DFT results

Hf5TaC6 (space group C2/m) by PET-OMAD-S (machine-learned potential) → VRH shear modulus G 171.1 GPa, modulus of elasticity (Hill average) 415.8 GPa, Poisson's ratio (Voigt–Reuss–Hill average) 0.215, speed of sound (longitudinal, polycrystalline) 5.966 km s⁻¹, transverse wave speed cT in a polycrystalline solid 3.595 km s⁻¹, θD from the mean sound velocity 517.4 K
CeYRh2P2 (space group Pc) by PET-OMat-S (machine-learned potential) → VRH shear modulus G 36.24 GPa, modulus of elasticity (Hill average) 99.55 GPa, highest zone-center phonon frequency of the computed cell 357.3 cm⁻¹, E_mix (ref. YRhP and CeRhP, both I41md) 3.551 meV atom⁻¹, Poisson's ratio (Voigt–Reuss–Hill average) 0.374, speed of sound (longitudinal, polycrystalline) 4.982 km s⁻¹